{"formula": "bixbyite In2O3", "sg": "Ia-3, cubic", "case": "Br substituting for O, charge +2, spin 1/2, about C1 symmetry, nucleus: In with 6 O at 2.11 to 2.27 Å, 2.27 Å from the atom with the most spin", "xc": "r²SCAN on HSE06 geometries", "remark": "the isotropic part lacks core polarization", "Fermi contact hyperfine parameter a of ¹¹⁵In [MHz]": -64.4, "anisotropic ¹¹⁵In hyperfine interaction constant b (A∥ = a + 2b) [MHz]": -2.25}